Simulation summary

* Ca3SnI2 (space group Immm): r2SCAN+rVV10 electron mass (along a) 0.24 m_e, electron mass (along c) 0.34 m_e, electron mass (along b) 0.88 m_e